## gaseous [Al(NMe2)3]2, name: tris(dimethylamido)aluminium dimer
ωB97X-D3(BJ) results
zero point energy (ZPE): 13.659 eV

## Ni-substituted polar orthorhombic HfO$_2$ with Ni on 9.38% of cation sites and 4.69% of the O sites vacant to compensate it, zero external stress, single Hf$_{29}$Ni$_3$O$_{61}$ SQS cell, concerted ferroelectric switching by O migration across the cation layers via Pbcm
HSE06 on r2SCAN+rVV10 geometries results
calculated energy band gap (at the transition state): 4.0 eV

## aqueous cleavage of the Si-N bond of Si(SiH3)(NH2)2-NHSiH3 (a cluster model of silicon-rich nitride) by HF2⁻, 3 additional explicit water molecules, 1 M etchant, associative mechanism
B3LYP-D4/C-PCM results
remark: this method missed its lab check; probably overstates the barrier, as another protonated group would leave first; ωB97M-V's Si-N barriers are far below those from measured etch rates
Gibbs energy change at 25 °C on going from the structure at the foot of the ωB97M-V barrier to the one at its top: 84.2 kJ mol⁻¹

## free pair of neutral gallium and zirconium atoms, most stable electronic state found within the spin-unrestricted approach
scalar-relativistic Hartree-Fock results
remark: unlike r2SCAN's
number of excess majority-spin electrons at a distance of 0.35 Å: 3
number of excess majority-spin electrons at a distance of 0.4 Å: 3
number of excess majority-spin electrons at a distance of 0.7 Å: 5
number of excess majority-spin electrons at a distance of 0.8 Å: 5
number of excess majority-spin electrons at a distance of 0.9 Å: 5
number of excess majority-spin electrons at a distance of 1.1 Å: 3

## TiN in the amorphous state, ISPIN = 1
DFT (r2SCAN) results
remark: not checked against measurements; a learned potential made the glass; rough, from one cell
bulk modulus: 200 GPa

## the coincidence interface of NiAl(110) with Ru(0001), matched at 8:15 surface cells, rotated by 30°, Ru strained by -0.2% and -2.2%
RPBE results
remark: not checked against measurements; an idealized interface
work of separation on the NiAl side of the interface, with the NiAl interfacial layer left behind: 2.92 J m⁻²

## OH- and NH-terminated β-Si$_3$N$_4$(0001) (6.0 OH/nm², 6.0 NH/nm²), H2 adsorbed on a full inhibitor layer of bis(dimethylamino)dimethylsilane (bound by SiMe2(NMe2)2 + H* → SiC4H12N* + C2H7N; 2.0 per nm²), in-plane cell area 1.50 nm²
r2SCAN+rVV10 results
remark: the slab has a lower form
adsorption-induced dipole moment per cell, positive if its positive end points away from the surface: 0.01 e Å
zero-point energy (ZPE) contribution to the adsorption energy: 0.02 eV
harmonic adsorption entropy at 250 °C and 1 bar: -37 J/(mol K)

## aqueous cleavage of the Si-Si bond of Si(OSiH3)(SiH3)(OH)-SiH3 (a cluster model of silicon with oxygen) by HF, 3 additional explicit water molecules, 1 M etchant, associative mechanism
LC-ωPBE-D3(BJ)/SMD//B3LYP-D4 results
remark: this method missed its lab check; in ωB97M-V/SMD it lies below a neighboring minimum, so is no barrier from that side
first transition-state Gibbs energy referenced to infinitely separated reactants (silicon–fluorine bond formation and 2 hydrogen transfers, 25 °C): 48.2 kJ mol⁻¹